First-principles data

Task: estimate the HSE06 on r2SCAN geometries result for an O atom (bonded to 4 In; 3.99 Å from the defect) at an O vacancy holding one H (charge +1; as H on metal; the missing O was bonded to 2 In and 1 Ga; nearest metals Ga at 1.8 Å, In at 2.1 Å, In at 2.6 Å, In at 3.2 Å and In at 3.7 Å) in non-crystalline In–Ga–Zn oxide with [In]:[Ga]:[Zn] = 3:1:1 (remark: such values missed their lab check; a learned potential made the glass).
Answer: electric quadrupole coupling constant C_Q of the O-17 nucleus 2.99 MHz

Q: What does r2SCAN meta-GGA give for a Ta interstitial (Ta_i) in α-Al2O3 (net spin moment: 1 μB for charge +2, 2 μB for charge +1) (remark: one charge is never the lowest (negative U); such values missed their lab check)?
A: The 0 K emission peak width (FWHM) for capture of a CBM electron by the +2 charge state is 0.74 eV and the 0 K emission peak width (FWHM) for capture of a VBM hole by the +1 charge state is 0.74 eV.

Q: What does r2SCAN+rVV10//rev-vdW-DF2 give for the formation of COOH* and H* from HCOOH* on the Ru(0001) slab with Cp preadsorbed at a surface density of 1.3 nm⁻² (surface cell area 1.59 nm²) (remark: not checked against measurements)?
A: The ΔE_rxn (species adsorbed separately) is -0.98 eV.

Q: What does r2SCAN+rVV10 give for the band of the O-H stretch of weakly hydrogen-bonded OH bonded to Si (the higher in wavenumber of 2 such; 2 modes per cell) at the reacting site before the step O-H* + SiMe3(NEt2) → O-SiMe2(NEt2)* + CH4 on hydroxylated α-cristobalite SiO2(101) (single silanols, 4.9 OH/nm²) (cell area 1.6 nm²)?
A: The d_avg of the bonds involved in the stretching mode is 0.964 Å, the bond-parallel Cartesian force constant k∥ between the two bonded atoms is 48.9 eV/Å² and the d(H···O) is 2.55 Å.

Q: What does rev-vdW-DF2//r2SCAN+rVV10 give for the etch step Cl2(g) → Cl (on the site's neighbour Si) + Cl (on the site's own Si), with the surface's Si-Si parted (the first reaction of Cl2 near the Si-Si back bond of (*Si)(*SiH)2SiH) on Si(110), with one H on each top Si atom (1.25 nm² cell) (remark: not checked against measurements)?
A: The adsorption energy ΔE_ads of the unreacted species (more negative = more strongly bound) is -0.24 eV and the ΔE (separated reactants → product) is -2.37 eV.

Q: What does r2SCAN meta-GGA give for a Sc-for-Hf substitution neighboring a N-for-O substitution (Sc_Hf–N_O) in monoclinic HfO2 (energetically preferred configuration in each charge state) (remark: the spin is unsure; not checked against measurements)?
A: The relaxation volume ΔV_rel of the +2 charge state, Fermi energy at the valence band edge is 1.5 Å³, the defect relaxation volume in charge state +2 at EF = E_CBM is 3.2 Å³, the linear strain dependence of the formation energy under in-plane biaxial tension on (001), defect charge +2, Fermi level pinned at the valence band edge is -31 meV/% and the strain coefficient of the formation energy for uniaxial stress along [100], tension positive, charge state q = +2, EF = VBM is -23 meV/%.

Task: estimate the HSE06 ΔSCF on r2SCAN+rVV10 geometries result for an O atom (in HO2; bonded to O, and to C of the surface) of reacted O2 (turned into HO2 (with H from the slab, on C)) on 4H-SiC(000-1), with one H on each top C atom (coverage 1.02 per nm²) (remark: other products may be lower; less sure, as electrons probably drifted into a level that the hole pulls down).
Answer: EB(O 1s) (adsorbate-free surface E_vac = 0, calibrated to one experimental line) 536.82 eV

Q: What does GGA-PBEsol give for a Ge-for-Zr substitution (Ge_Zr) in monoclinic ZrO2 (electrically neutral)?
A: The Ge–O distance (7th nearest O atom) is 2.83 Å and the Ge–O stretching force constant for the 7th nearest O atom is -1.6 eV/Å².

Task: estimate the r2SCAN on r2SCAN+rVV10 geometries result for a surface In atom (bonded to 5 O, and to Cl of the adsorbate; 1.6 Å below the adsorbate-free surface's top heavy atom) beside reacted HCl (split into Cl (on In) and H (on O)) on surface-fluorinated bixbyite In2O3(111) (3.4 F_br/nm²) (adsorbed at a surface density of 0.56 × 10¹⁴ per cm²) (remark: other products may be lower).
Answer: Bader atomic charge q(In) in the electronic ground state 1.91 e and In Bader charge (core-hole state, incl. hole charge) 2.31 e

Q: What does r2SCAN+rVV10 give for the reaction GaCl3(g) + NH2* → NH(GaCl2)* + HCl(g) (exchange with a surface group; the two bonds swap partners) at a surface Al atom on H-precovered AlN(0001), reaction site excepted (H coverage of 3/4 monolayer, adjacent Al-H group, surface supercell of 1.00 nm²) (remark: the surface rearranged as it relaxed)?
A: The Ga-N bond length of the newly formed bond in the product is 1.82 Å.

Task: estimate the LAK on r2SCAN geometries result for a Ga atom (bonded to 4 O; 3.71 Å from the defect) at an O vacancy with one H 3.0 Å away (charge -1; as H on metal; the missing O was bonded to 3 Ga; the metals nearest to the vacant site are Ga at 1.5 Å, Ga at 1.8 Å, Ga at 2.3 Å, Ga at 3.2 Å and Ga at 3.5 Å) in non-crystalline Ga2O3 (remark: such values missed their lab check; a learned potential made the glass; metals trap two of the electrons).
Answer: nuclear quadrupole coupling constant C_Q of ⁷¹Ga -11.5 MHz

Task: estimate the LAK on r2SCAN geometries result for the P6₃mc phase of InN with 1.39% of its indium atoms replaced by tin (4.5×10²⁰ cm⁻³) (periodically doped with neutral impurities, r2SCAN cell parameters from before doping, excluding SOC) (remark: the same calculation in HSE06 missed its lab check).
Answer: Moss–Burstein shift from rigid-band filling of the pure host to the same electron concentration 1.280 eV, Drude effective mass of the dopant-free host with as many conduction electrons, modelled with rigid bands 0.325 mₑ and ħω_p (unscreened, undoped host in the RBA, equal electron density) 1.37 eV

Q: What does r2SCAN meta-GGA give for the O self-interstitial neighboring a Si-for-Y substitution (O_i–Si_Y) in bixbyite Y2O3 (C1 geometry, q = +1)?
A: The average distance between the defect Si atom and 3 neighboring O atoms is 1.647 Å, the bond length r(O–O) in the defect center is 1.469 Å and the total spin magnetic moment is 0 μB.

Q: What does r2SCAN-D4/SMD//B3LYP-D4 give for the HF2⁻-induced splitting of the Si–N bond of the water-solvated silicon nitride cluster SiF3-NHSiH3 (1 M etchant, 6 more waters treated explicitly, associative channel) (remark: this method missed its lab check)?
A: The Gibbs free energy of the reactant complex relative to the separated reactants at 25 °C is 29.5 kJ/mol, the Gibbs free energy of the first intermediate (adduct) relative to the separated reactants at 25 °C is 2.3 kJ/mol, the free energy at 25 °C of the second activated complex (4 hydrogen transfers) relative to the sum of the individual reactant free energies is 0.2 kJ/mol, the Gibbs free energy change from the separated reactants to the second intermediate, an adduct, at 25 °C is -5.2 kJ/mol, the Gibbs free energy of TS3 (2 H transfers) relative to the separated reactants at 25 °C is 0.9 kJ/mol and the Gibbs free energy change for forming the third intermediate (adduct) from the isolated reactants at 25 °C is -7.5 kJ/mol.

Q: What does HSE06 on r2SCAN geometries give for an In atom (bonded to 6 O at 2.10 to 2.44 Å) in non-crystalline In–Ga–Zn oxide with [In]:[Ga]:[Zn] = 2:1:3 (melt-quench model no. 7, without defects) (remark: such values missed their lab check, which had only other elements; a learned potential made the glass)?
A: The ¹¹⁵In nuclear quadrupole coupling constant (C_Q) is 195 MHz.

Task: estimate the r2SCAN+rVV10 result for Bi_3 on clean Ge(100)-p(2×2) with buckled dimers (unreacted adsorbed state) (remark: this method missed its lab check; may include a change of the surface itself).
Answer: relative energy of the upright or heaped isomer with respect to the flat-lying isomer 0.52 eV